compound	case	theory	remark	result
GaN (gallium mononitride)	N interstitial neighboring a N interstitial, charge +1, spin 1/2, about C1 symmetry, nucleus: N with 1 N at 1.39 Å and 3 Ga at 1.95 to 2.05 Å, 1.39 Å from the atom with the most spin	r²SCAN on HSE06 geometries	-	¹⁴N nuclear quadrupole coupling constant 4.29 MHz; atomic spin population (Voronoi partitioning) 0.054 electrons
adsorbed cyclopentadiene (C5H6) on Cu(111)	-	r²SCAN+rVV10//rev-vdW-DF2	the same calculation in rev-vdW-DF2 missed its lab check	ΔE_ads (negative for stable adsorption) -0.98 eV; reaction energy of formation from gaseous CH₄ and gaseous H₂ 5.78 eV